Q: What does optB88-vdW//rev-vdW-DF2 give for the elementary step CH₃C(O)₂CHC(CH₃)O* + * → CH₃C(O)₂CHC(CH₂)O* + H* on Mo(111) (remark: the same calculation in rev-vdW-DF2 missed its lab check)?
A: The forward activation barrier from the adsorbed reactant is 0.24 eV.

Task: estimate the rev-vdW-DF2 result for the decomposition of surface-bound NHNH to 2 surface-bound NH fragments on the Ru(0001) facet (remark: this method missed its lab check).
Answer: forward activation barrier from the adsorbed reactant 0.68 eV and transition-state energy referenced to the vapour-phase reactant -1.94 eV

Task: estimate the rev-vdW-DF2 result for the elementary step CH₃CHC(O)CHCHCHCH* + * → CH₃CHC(O)CHCHCHC* + H* on Rh(111) (remark: this method missed its lab check).
Answer: forward activation barrier from the adsorbed reactant 0.41 eV

Q: What does r2SCAN+rVV10//rev-vdW-DF2 give for the elementary step MoN(CO)₃* → Mo(CO)₃* + N* over Mo/N-terminated β-Mo₂N(001) (remark: the same calculation in rev-vdW-DF2 missed its lab check)?
A: The forward activation barrier from the adsorbed reactant is 0.43 eV.

Q: What does RPBE//rev-vdW-DF2 give for the dissociation of adsorbed SiH₃F into adsorbed SiH₃ and F on Mo/Si-terminated tetragonal MoSi₂(110) (remark: it probably has a faster way to split)?
A: The forward activation barrier from the adsorbed reactant is 0.70 eV and the transition-state energy referenced to the vapour-phase reactant is 0.02 eV.

Q: What does optB88-vdW//rev-vdW-DF2 give for the reaction CH2CCH* → CH2C* + CH* on Ru/Si-terminated CsCl-type RuSi(110) (remark: the same calculation in rev-vdW-DF2 missed its lab check)?
A: The forward activation barrier from the adsorbed reactant is 0.92 eV.

Task: estimate the rev-vdW-DF2 result for the dissociation of adsorbed HF into adsorbed F and H on Al/Co-terminated CoAl(110) (remark: this method missed its lab check).
Answer: forward activation barrier from the adsorbed reactant 0.13 eV and transition-state energy referenced to the vapour-phase reactant -0.12 eV